Simulation summary

crystal & case & functional & remark & result \\
\hline
amorphous Ta2O5 with 4.7 OH per nm² & reaction C2H5O* + H2 → EtOH + H* at a full inhibitor layer of ethanol (bound by EtOH + OH* → C2H5O* + H2O; 4.7 per nm²), 1.27 nm² cell & r²SCAN+rVV10 & an unconfirmed saddle; one patch of a glass that a learned potential made; the slab has a lower form & Bader charge of the reacting O atom at the transition state -1.20 e \\
clean Ru(10-10) & reaction RuO4 → RuO3* + O*, 0.92 nm² cell & r²SCAN+rVV10 & other bonds change too; r2SCAN+rVV10's magnetism here may be an artefact & Bader charge of the reacting O atom at the transition state -0.85 e \\
non-crystalline SiO$_{2}$ with 4.1 surface OH groups per square nanometer & reaction O-H* + MoCl5 → O-MoCl4* + HCl at a full inhibitor layer of (dimethylamino)dimethyl(3,3,3-trifluoropropyl)silane (bound by SiMe2(C2H4CF3)(NMe2) + H* → SiC5H10F3* + C2H7N; 2.1 per nm²), less one molecule per cell,, 1.45 nm² cell & r²SCAN+rVV10 & one patch of a glass that a learned potential made; the slab has a lower form & Bader charge of the reacting O atom at the transition state -1.38 e; Bader charge of the reacting H atom at the transition state 0.51 e; Bader charge of the reacting Mo atom at the transition state 2.19 e; Bader charge of the reacting Cl atom at the transition state -0.48 e \\
amorphous TiO2 with 4.1 OH per nm², carrying the product of Mo(C6H6)2 → Mo(C6H6)* + C6H6 & reaction Mo(C6H6)* + H2 → MoH(C6H6)* + H* (with that H on an atom that held the fragment), 1.46 nm² cell & r²SCAN+rVV10 & one patch of a glass that a learned potential made; the precursor's own reaction is doubtful; the reference surface relaxed to a lower form & Bader charge of the reacting O atom at the transition state -1.26 e; Bader charge of the reacting Mo atom at the transition state 1.12 e \\